Task: estimate the PET-OMat-S (machine-learned potential) result for ScCo₆InN₂ [P4/mmm] (-3% isotropic strain within the (001) plane).
Answer: E_strain 21.65 meV atom⁻¹ and ⟨σ_∥⟩ (tension positive) -10.80 GPa

Task: estimate the r2SCAN result for calcium orthostannate (Ca₂SnO₄) [Pbam] (uniaxial [001] strain of -1%).
Answer: E_strain 0.899 meV atom⁻¹ and uniaxial normal stress (compression negative) -2.230 GPa

Q: What does CHGNet 0.3.0 (machine-learned potential) give for MgCd [P3m1] (+3% biaxial strain in the (0001) plane)?
A: The E_strain is 4.863 meV atom⁻¹ and the ⟨σ_∥⟩ (tension positive) is 1.137 GPa.

Task: estimate the LDA result for BaCaF₄ [P4/mmm] (+1% isotropic strain within the (001) plane).
Answer: E_strain 1.334 meV atom⁻¹ and ⟨σ_∥⟩ (tension positive) 1.382 GPa

Q: What does SevenNet-l3i5 (machine-learned potential) give for ZnCdW₂O₈ [P2] (uniaxial [100] strain of -0.8%)?
A: The E_strain is 0.289 meV atom⁻¹ and the uniaxial normal stress (compression negative) is -0.915 GPa.

Task: estimate the PET-OMat-S (machine-learned potential) result for LaLuO3 [P3m1] (+2% biaxial strain in the (0001) plane).
Answer: E_strain 9.041 meV atom⁻¹ and ⟨σ_∥⟩ (tension positive) 4.801 GPa

Q: What does PBE give for Au2In3Sb [R3m] (+1% biaxial strain in the (0001) plane) (remark: doubtful)?
A: The E_strain is 1.388 meV atom⁻¹.

Task: estimate the PBEsol result for BaPbSn₂O₆ [Amm2] (-1.5% isotropic strain within the (100) plane).
Answer: E_strain 6.057 meV atom⁻¹ and ⟨σ_∥⟩ (tension positive) -4.798 GPa

Task: estimate the LDA result for Ba₂ZnN₂ [I4/mmm] (-2% isotropic strain within the (100) plane).
Answer: E_strain 6.913 meV atom⁻¹ and ⟨σ_∥⟩ (tension positive) -2.649 GPa

Task: estimate the PET-OMat-S+D3(BJ) (machine-learned potential) result for In₄Te₂SeS [P3m1] (uniaxial [112̄0] strain of +0.5%).
Answer: E_strain 0.113 meV atom⁻¹ and uniaxial normal stress (compression negative) 0.234 GPa

Task: estimate the PBEsol result for hafnium germanate (HfGeO₄) [Pmn2₁] (+1.6% isotropic strain within the (001) plane).
Answer: E_strain 2.854 meV atom⁻¹ and ⟨σ_∥⟩ (tension positive) 1.705 GPa

Q: What does MACE-MPA-0 (machine-learned potential) give for TiHfCN [R3m] (uniaxial [0001] strain of +1.2%)?
A: The E_strain is 1.936 meV atom⁻¹ and the uniaxial normal stress (compression negative) is 4.682 GPa.

Q: What does PBEsol give for bismuth oxide (Bi₂O₃) [Fdd2] ((010) biaxial strain, ε_∥ = +2%, ε_⊥ = 0)?
A: The E_strain is 4.355 meV atom⁻¹ and the ⟨σ_∥⟩ (tension positive) is 2.220 GPa.

Q: What does PBEsol give for hafnium oxide (HfO₂) [P4₂/nmc] (+0.8% isotropic strain within the (001) plane)?
A: The E_strain is 2.423 meV atom⁻¹ and the ⟨σ_∥⟩ (tension positive) is 4.811 GPa.

Q: What does MS2 give for LiAg₃ [P6₃/mmc] (+3% isotropic strain within the (0001) plane) (remark: doubtful: it includes the strain energy of another functional's geometry)?
A: The E_strain is 8.617 meV atom⁻¹.

Task: estimate the rigid-ion Morse (force field) result for Sr₂ZrSnO₆ [C2/m] ((001) biaxial strain, ε_∥ = +1.5%, ε_⊥ = 0).
Answer: E_strain 6.659 meV atom⁻¹ and ⟨σ_∥⟩ (tension positive) 5.003 GPa